DFT results

CuAgGaAlO4 (#82) / DFT (r2SCAN) (remark: doubtful: the cell and its end members may not have kept one structure) / ΔE_mix vs. I-4 Ag2GaAlO4 and I-4 Cu2GaAlO4: 20.87 meV/atom